Calculations on Ni (Fm-3m) ((111) biaxial strain, ε = +2.4%) with AM05 yield a magnetic moment of 0.63 μB/atom. When unstrained Ni (Fm-3m) is measured, the saturation moment per atom is 0.616 μB (extrapolated to 0 K).